First-principles data

r²SCAN on HSE06 geometries run on monoclinic HfO2, Zr-on-Hf substitution neighboring an O vacancy defect, charge -1, spin 1/2, on the O site with 4 Hf at a mean 2.20 Å, about C1 symmetry, nucleus: Hf with 7 O at 2.05 to 2.26 Å, 3.41 Å from the atom with the most spin finished: net spin on the atom (in its Voronoi cell) = 0.004 electrons
DD-PBE0 on HSE06 geometries run on zinc blende SiC, Co-on-Si substitution, 3C polytype, charge 0, spin 1/2, about Cs symmetry, nucleus: Si with 4 C at 1.87 to 1.89 Å, 3.13 Å from the atom with the most spin, mean of 2 alike finished: net spin on the atom (in its Voronoi cell) = 0.013 electrons